Calculated properties

compound, space group, system, theory, remark, "initial-state Al 2p core-level binding energy shift relative to the pristine crystal, averaged over 2 atoms at 2.1 Å from the defect center (lower value of 2 inequivalent site types at that distance) [eV]", "mean Al 2p BE shift vs. defect-free bulk in the initial-state approximation (2 atoms 2.1 Å from the defect centre, higher-valued of 2 groups at this distance) [eV]", "Al 2p XPS binding energy shift from the pristine host (initial-state approximation, one atom 3.1 Å away from the defect center) [eV]", "Al 2p XPS binding energy shift from the pristine host (initial-state approximation, one atom 4.4 Å away from the defect center) [eV]"
wurtzite AlN, P63mc, "Ga on Al's site next to interstitial N, charge -3", DFT-r2SCAN, "such values missed their lab check, which had only other elements", -1.84, -1.46, -1.77, -0.95